Calculated properties

* SrIn2As2 (space group R-3m), temperature: 300: DFT-r2SCAN (remark: without scattering by electrons) lattice thermal conductivity in its best direction at 300 K by the Boltzmann equation in r2SCAN 6.07 W/(m K), mean lattice thermal conductivity with one isotope of each element at 300 K by the Boltzmann equation in r2SCAN 5.80 W/(m K), lattice thermal conductivity along a at 300 K by the Boltzmann equation in r2SCAN 6.07 W/(m K), lattice thermal conductivity along b at 300 K by the Boltzmann equation in r2SCAN 6.07 W/(m K), lattice thermal conductivity along c at 300 K by the Boltzmann equation in r2SCAN 5.21 W/(m K)
* BiLaSr2O6 (space group P2_1/c, no. 14): DFT-r2SCAN lattice thermal conductivity in its best direction at 300 K by the Boltzmann equation in r2SCAN 2.15 W/(m K)
* α-AlBaF5: DFT-r2SCAN lattice thermal conductivity in its best direction at 300 K by the Boltzmann equation in r2SCAN 1.90 W/(m K)
* TiPb3O5 (space group P2_1, no. 4): DFT-r2SCAN lattice thermal conductivity in its best direction at 300 K by the Boltzmann equation in r2SCAN 1.29 W/(m K)
* AcAs (space group Fm-3m, no. 225): DFT-r2SCAN lattice thermal conductivity in its best direction at 300 K by the Boltzmann equation in r2SCAN 10.16 W/(m K)
* sulvanite-type NbCu3Se4: DFT-r2SCAN lattice thermal conductivity in its best direction at 300 K by the Boltzmann equation in r2SCAN 5.61 W/(m K)
* Ag2SiO3 (space group P2_12_12_1, no. 19): DFT-r2SCAN lattice thermal conductivity in its best direction at 300 K by the Boltzmann equation in r2SCAN 1.98 W/(m K)
* monoclinic perovskite ScBiO3: DFT-r2SCAN lattice thermal conductivity in its best direction at 300 K by the Boltzmann equation in r2SCAN 3.00 W/(m K)